DFT results

Crystal & Symmetry & System & Method & Remark & Result \\
\hline
Ga$_{3}$AlO$_{6}$ & No. 148 & gallium interstitial & r2SCAN with HSE06 band edges & further charges may be stable & (+/3+) defect level above the top of the valence band 4.80 eV; (+/3+) defect level below the bottom of the conduction band 0.47 eV \\
CsAuTe & No. 51 & (001) surface, CsTe-terminated, with 2 Au beneath, from the bulk band edges & r2SCAN+rVV10 & - & ionization energy 3.68 eV \\
AlTa$_{3}$N$_{4}$ & No. 221 & (100) surface, AlTaN$_{2}$-terminated, with Ta$_{2}$N$_{2}$ beneath and, on the other side, Ta$_{2}$N$_{2}$-terminated, with AlTaN$_{2}$ beneath & r2SCAN & - & average tensile surface stress (τ$_{11}$ + τ$_{22}$)/2 10.4 N/m \\
Ba$_{6}$SnNb$_{4}$O$_{18}$ & No. 166 & potassium at the barium position, Wyckoff position 6c at (0, 0, 0.36), growth conditions giving the defect its lowest formation energy & r2SCAN with HSE06 band edges & further charges may be stable & defect formation enthalpy with the Fermi energy at midgap -0.08 eV \\
Ba$_{4}$TiSb$_{4}$ & No. 137 & oxygen at the antimony position, under the most favorable growth conditions for the defect & r2SCAN+rVV10 with HSE06 band edges & - & defect formation enthalpy with the Fermi energy at midgap 2.22 eV \\
ZnAl2Te4 & I-4 & N on Te's site, in the growth that favours it most & r2SCAN+rVV10 with HSE06 band edges & further charges may be stable & defect formation enthalpy with the Fermi energy at midgap 2.43 eV \\
ZnO & - & magnesium at the zinc position paired with a vacancy on the zinc sublattice & PBE0 & - & (0/+) defect level above the top of the valence band 0.71 eV; (-/0) defect level above the top of the valence band 1.10 eV; (2-/-) defect level above the top of the valence band 1.46 eV \\
In$_{x}$Sc$_{1-x}$N (x = 0.633) & No. 186 & disordered solid solution & r2SCAN & - & average In–N bond length 2.16 Å; average Sc–N bond length 2.11 Å \\